[r2SCAN] interfacial As-vacancy–2F complex at the Al₂O₃/GaAs(001) interface with As termination, 0.7 Å into the GaAs from interface 1, the upper As-terminated (001) face of GaAs against Al2O3 (remark: one site in one model; includes a wider rearrangement of the stack; the defect moves or rebonds away from this site; not checked against measurements): binding energy (positive if bound) relative to 2 free F atoms (charge -1 before and after) = 11.80 eV, binding energy (positive if bound) relative to 2 free F atoms (Fermi level at mid-gap of GaAs) = 12.30 eV, binding energy (positive if bound) relative to 2 free F atoms (Fermi level at the CBM of GaAs) = 11.80 eV